Calculated properties

Formula	Space group	System	Functional	Remark	Result
bare (111)-oriented rhodium surface	-	ordered monolayer of the alcohol C4H10O (R-OH → RO* + ½ H2, R = butyl)	r2SCAN+rVV10 on rev-vdW-DF2 geometries	not checked against measurements; a small difference, which magnifies errors	reaction energy ΔE_r per molecule inserted into the monolayer (from 4.02 to 4.60 molecules/nm², negative if downhill) 0.0 eV; reaction energy ΔE_r per molecule inserted into the monolayer (from 4.60 to 5.36 molecules/nm², negative if downhill) -0.3 eV
indium phosphide InP	F-43m	substitutional In on the P site at the P-core 30° Shockley partial, Burgers vector 1/6⟨112⟩, line along ⟨110⟩, glide plane (111), core structure: glide set, with its core atoms paired along the line, one defect per 16.7 Å of line	r2SCAN	not checked against measurements	Fermi level above the bulk VBM at which the defect at the core changes between charge states 0 and -1 0.79 eV; bulk defect level (+1/0) above E_v 0.49 eV; bulk defect level (0/-1) above E_v 0.75 eV
GaN(0001), with H on three in four of the top Ga atoms	-	recoil ejection of N from the surface, kick along the outward normal to the N atom, which has 4 N-Ga bonds to the surface and lies 2.31 Å below the highest atom, 1.05 nm² cell at 0 K	r2SCAN	-	average N-Ga bond length to the surface before the kick 1.95 angstrom; Bader partial charge on the recoil nitrogen atom before it is kicked -1.58 e; average Bader charge on the bonded Ga neighbours prior to recoil 1.50 e
α-Al2O3	R-3c	Ge on Al's site next to Zn on Al's site, in its lowest form at each charge	HSE06	not checked against measurements	lowest eigenvalue of the elastic dipole tensor in charge state 0 (positive for lattice expansion) 8.6 eV; median of the three elastic dipole tensor eigenvalues for the defect with charge 0 (positive when the crystal tends to expand) 11.0 eV; largest principal value of the elastic dipole tensor in charge state 0 (positive for lattice expansion) 11.0 eV
diamond cubic Si	Fd-3m	S on Si's site, charge +1, spin 1/2, about Td symmetry, nucleus: Si with 3 Si at 2.34 Å and 1 S at 2.44 Å, with the most spin, mean of 4 alike	HSE06	-	atomic spin population (Voronoi partitioning) 0.112 electrons; net s-electron spin within the atom's projector augmented-wave sphere 0.004 electrons; p-projected spin magnetization within the atom's PAW sphere 0.037 electrons
S at the Σ3 (111)[1-10] symmetric tilt grain boundary in bcc W	-	interstitial, 5.75 solute atoms per nm²	r2SCAN	the solute changed the boundary's structure	shortest sulfur-tungsten distance 2.36 angstrom; net Bader charge of the S solute atom -1.30 e; normal expansion relative to the clean grain boundary 0.58 angstrom
molybdenum carbide MoC	P-6m2	Cd_{C} center	r2SCAN	not checked against measurements	dissolution energy of Cd with bulk Cd and diamond as reference states 9.75 eV
amorphous oxide with a metal composition of In:Ga:Zn = 3:1:1	-	O atom (bonded to 2 In, 1 Ga and 1 Zn; 3.74 Å from the defect) at interstitial H (charge -1; as H on metal; nearest metals Zn at 1.7 Å, In at 1.8 Å, Zn at 2.8 Å, Ga at 3.1 Å and In at 3.2 Å)	LAK on r2SCAN geometries	such values missed their lab check; a learned potential made the glass; usually not the lowest form at this charge	¹⁷O quadrupole coupling C_Q (eQV_zz/h) 3.94 MHz
elementary step HCOOH* → HCOO* + H* on EtCp-covered Mo(110) (2.3 EtCp nm⁻²)	-	A = 1.75 nm²	harmonic transition-state theory on optB88-vdW//rev-vdW-DF2	the same calculation in rev-vdW-DF2 missed its lab check on clean surfaces' barriers	base-10 logarithm of the forward reaction rate constant in s⁻¹ at 200 °C 9.5; base-10 logarithm of the forward reaction rate constant in s⁻¹ at 300 °C 10.1; base-10 logarithm of the forward reaction rate constant in s⁻¹ at 400 °C 10.6; common logarithm of the rate constant of the back reaction in s⁻¹ per site, at 300 °C and unit coverages -1.4
HfZrO4	Pc	C on O's site next to interstitial H, on the O site with 1 Hf + 2 Zr neighbours at a mean 2.11 Å, net spin 0 μB at charge +1 and 1 μB at charge 0	HISS	a lower electronic state was found; one charge is never the lowest (negative U); one vibration describes it poorly; from an extrapolated curve; such values missed their lab check	Huang–Rhys factor on the q = 0 potential energy surface, starting from the q = +1 structure 89
interstitial Si near the interface of Si4O5N2 on Si(001)	-	0.3 Å into the amorphous Si4O5N2 from interface 1, bonded to 1 N + 3 Si at charge +2, bonded to 1 O + 2 Si at charge -2, Fermi level at the VBM of Si, against Si	r2SCAN	one site in one model; includes a wider rearrangement of the stack; the defect moves or rebonds away from this site; not checked against measurements	defect formation energy in charge state -2 4.32 eV
gaseous AsCl2(NiPr2)	-	name: dichloro(diisopropylamino)arsine	ωB97X-D3(BJ)	-	zero-point vibrational energy 5.433 eV
antipolar orthorhombic (Pbca) ZrO2 with Ce on 12.5% of the cation sites	-	clamped to the polar phase's (111) plane at 0% biaxial strain, in its own lowest orientation, one quasi-random Zr28Ce4O64 cell	r2SCAN+rVV10	not checked against measurements	minimum pseudocubic lattice parameter 5.102 angstrom; length of the middle pseudocubic axis 5.142 angstrom; longest cell edge in the pseudocubic setting 5.297 angstrom
amorphous oxide with a metal composition of In:Ga:Zn = 3:2:1	-	O atom (neighbours Ga at 1.92 Å (which has 3 O), In at 2.13 Å (6 O), In at 2.16 Å (5 O); 3.0 Å from the defect) at an O vacancy (charge 0; the missing O was bonded to 3 In and 1 Ga; nearest metals Ga at 1.4 Å, In at 1.8 Å, In at 2.3 Å, In at 2.9 Å and Ga at 3.7 Å)	r2SCAN with a full core hole	such values missed their lab check; a learned potential made the glass; the structure isn't a minimum in HSE06	O K-edge onset energy relative to that of the same atom in the defect-free cell -0.60 eV; O K-edge NEXAFS centroid shift referenced to the same atom without the defect 0.23 eV
gaseous BH(NHMe)2	-	name: bis(methylamino)borane	binary-encounter-Bethe (BEB) theory on Hartree-Fock orbitals with an ωB97M-V threshold	this method missed its lab check	maximum total electron ionization cross section σ_max 12.4 Å²
bare Si0.5Ge0.5(100), with buckled dimers (p(2×2))	-	one impact of a neutral 15 eV Ar atom, incident along the normal, aimed at a point 0.1 Å from the middle of the widest gap between the top atoms, on a line that passes 0.51 Å from Ge 2.9 Å below the top and 1.52 Å from Ge 4.3 Å below the top, slab at 0 K	r2SCAN molecular dynamics	not checked against measurements; one trajectory, not a mean	E_kin(reflected Ar) 5.35 eV; fraction of incident energy retained by the reflected Ar 35.7 %; Ar reflection angle (from the surface normal) 27 degrees; total scattering angle of reflected Ar with respect to the incident beam direction 153 degrees